Calculated properties

We ran r²SCAN on Cu2NiSi (P4/mmm, #123) and found that its interband ε2 at 0.5 eV is 34, its interband ε2 at 0.75 eV is 12, its interband ε2 at 1 eV is 5.2, its interband ε2 at 1.25 eV is 7.7, its interband ε2 at 1.5 eV is 11 and its interband ε2 at 2 eV is 15. When MgPd9Sn2 (P4/mmm, #123) is calculated with r²SCAN, the average net Bader charge per Mg atom is 1.62 e, the average net Bader charge per Pd atom is -0.38 e and the average net Bader charge per Sn atom is 0.89 e.